Simulation summary

InGaZnO4 in the amorphous phase, Zn atom (bonded to 4 O; 3.76 Å from the defect) at an O vacancy holding one H (charge +1; as H on metal; the missing O was bonded to 1 Ga and 3 Zn; nearest metals Zn at 1.8 Å, Zn at 1.9 Å, Zn at 2.6 Å, Ga at 3.0 Å and In at 3.4 Å) | LAK on r2SCAN geometries (remark: such values missed their lab check; a learned potential made the glass) | ⁶⁷Zn quadrupolar coupling constant C_Q 29.1 MHz